First-principles data

Q: What does HSE give for a substitutional copper impurity at the aluminum site in vanadium aluminium carbide MAX phase (dopant: Cu, 25%)?
A: The density of states within about 0.4 eV of the Fermi level is 0.420 states/eV per atom.

Task: estimate the r2SCAN+D3(BJ) result for a sheet of HfTeSe4 in C2/m (1-layer-thick film).
Answer: cleavage energy 0.3 J/m²

Q: What does GGA-PBEsol give for Zr2TiGe2 in P4/mbm (remark: without LO-TO splitting)?
A: The highest zone-center phonon is 271 cm⁻¹.

Q: What does HSE give for the (100) surface of SrYSe2F in P4/nmm (4.1 Å film) (remark: doubtful: it includes the strain energy of another functional's geometry)?
A: The surface energy is 0.5 J/m².

Task: estimate the HSE result for Fe5Co3 in I4/mmm.
Answer: density of states within about 0.2 eV of the Fermi level 0.276 states/eV per atom, spin polarisation near the Fermi level -23.28 % and largest spin moment on one atom 3.135 μB

Task: estimate the HSE result for the (110) SrYAgSSe2 surface in Cmcm (7.8 Å thick film).
Answer: calculated smallest direct gap 2.797 eV

Q: What does MACE-MPA-0+D3(BJ) (machine-learned potential) give for neutral antisite indium on the aluminum sublattice (site 2 of 2) in ordered In0.5Al0.5N in Pmn21 (32 atoms per supercell, pure elements as reference)?
A: The formation energy is 3.0 eV.

Q: What does r²SCAN give for neutral antisite copper on the zirconium sublattice (next to 3 C) in Zr4CuC2 in Cmcm (28-atom simulation cell)?
A: The density of states within about 0.4 eV of the Fermi level is 0.605 states/eV per atom.

Q: What does HISS give for the (11-20) face of Sc2C (discandium carbide) in R-3m (13.2 Å thick film)?
A: The work function is 2.9 eV.

Task: estimate the HSE result for LuVO3 in Pnma.
Answer: calculated band gap 2.4 eV

Q: What does r²SCAN give for the (110) surface of Heusler HfNi2Al in Fm-3m (10.6 Å film) (remark: doubtful: it includes the strain energy of another functional's geometry)?
A: The surface energy is 1.9 J/m².

Task: estimate the rev-vdW-DF2 result for LaIr2GaGe in P4/nmm.
Answer: density of states within about 0.2 eV of the Fermi level 0.616 states/eV per atom

Task: estimate the r²SCAN result for S substituting for O (4-fold site) in CaIrO3 in Cmcm (1 in 18).
Answer: substitution energy 3.3 eV

Q: What does SOGGA give for a neutral barium vacancy defect in Ba3Ca3As2P4 in P-62m (36 atoms per supercell, pure elements as reference) (remark: doubtful: it includes the strain energy of another functional's geometry)?
A: The formation energy is 4.1 eV.

Task: estimate the PET-MAD-S 1.6 (machine-learned potential) result for ordered CaAuMg1.5Zn0.5Ga in C2 (remark: doubtful: the cell and its end members may not have kept one structure).
Answer: energy of mixing from CaAuZn2Ga and CaAuMg2Ga in the I4mm structure 0.363 meV/atom

Q: What does GGA-PBEsol give for Ba3Au4 in Immm?
A: The bulk modulus is 40 GPa.